First-principles data

LDA run on monoclinic InAgCl4 (No. 12), -1.5% (100) biaxial strain (remark: without LO-TO splitting) finished: top optical phonon = 296 cm-1